First-principles data

- Mo (bcc) grain boundary (Σ3, twist, (110) plane) with Mg solute, solute coverage of one atom per 0.84 nm²: DFT (PBEsol) (remark: only its sign in r2SCAN was checked against measurements) free-surface minus interface segregation energy per solute atom (Rice-Wang, negative = embrittling), with the most stable site on either fracture surface -1.40 eV
- gaseous TiCpF2⁺, cation of: (cyclopentadienyl)difluorotitanium: ωB97M-V//ωB97X-D3(BJ) ground-state multiplicity 1
- diamond (C), V_C-V_C pair, charge +1, spin 1/2, about Cs symmetry, nucleus: C with 4 C at 1.54 to 1.57 Å, 2.44 Å from the atom with the most spin, mean of 2 alike: DD-PBE0 on HSE06 geometries (remark: may be spin-contaminated) isotropic ¹³C hyperfine coupling constant 17.6 MHz, axial component b of the carbon-13 hyperfine tensor (A∥ = a + 2b) 2.50 MHz, integrated spin magnetization in the atom's Voronoi volume 0.019 electrons
- gaseous Fe(CO)3: PBE0-D3(BJ) total dipole moment 1.21 D, energy of the highest occupied molecular orbital -6.38 eV, theoretical HOMO/LUMO gap, ΔEH-L 3.58 eV, zero-point vibrational energy (ZPVE) 61.9 kJ/mol, standard absolute molar entropy, 298 K 372 J/(mol K), strongest IR band position (harmonic) 2078 1/cm
- hydrogen–gold neutral-atom pair in isolation, lowest electronic state found, interaction energy divided by the bare nuclear Coulomb repulsion: scalar-relativistic r2SCAN (remark: not checked against measurements) ratio of the interatomic potential to the unscreened nuclear Coulomb repulsion at 1.3 Å -0.00297
- polar orthorhombic ZrO2, Ge_Zr: G₀W₀@r2SCAN + r2SCAN relaxation energies (remark: the host's gap may be too narrow; the carriers probably lie mostly on the host's atoms; not converged with the cell's size; not checked against measurements) E(2-/0) - E_VBM 3.96 eV
- amidine formation on Cu(111) via Me-amd(ad) + NH3(ad) → HMe-amd(ad) + NH2(ad), HMe-amd: N,N'-dimethylacetamidine, Me-amd: N,N'-dimethylacetamidinate: optB88-vdW//rev-vdW-DF2 (remark: not checked against measurements) ΔE of reaction with adsorbates at infinite separation 0.52 eV
- clean anatase TiO2(101) with adsorbed HfCl4, not dissociated, surface concentration 0.86E14 cm-2: RPBE-D3//r2SCAN+rVV10 (remark: not checked against measurements) E_ads (negative for stable adsorption) -1.55 eV